DFT results

Rh3In2O8 in C2/m by r2SCAN meta-GGA -> bulk/shear modulus ratio 3.58, longitudinal sound velocity vL 5.75 km s⁻¹, S-wave velocity VS 2.60 km s⁻¹, Debye sound velocity vD 2.93 km s⁻¹, θ_Debye 382 K, minimum lattice thermal conductivity 1.2 W m⁻¹ K⁻¹
WCuBa2O6 in I4/mmm by r2SCAN meta-GGA -> bulk/shear modulus ratio 2.00, longitudinal sound velocity vL 5.31 km s⁻¹, S-wave velocity VS 2.91 km s⁻¹, Debye sound velocity vD 3.24 km s⁻¹, θ_Debye 405 K, minimum lattice thermal conductivity 1.1 W m⁻¹ K⁻¹